With HSE, we obtain for monoclinic HgZn2Se3 (No. 9) a calculated band gap of 1.43 eV.